DFT (PBEsol) run on InAlAsN in No. 156 (remark: doubtful: the cell and its end members may not have kept one structure) finished: energy of mixing from InAlN2 and InAlAs2 in the P3m1 structure = 355.9 meV/atom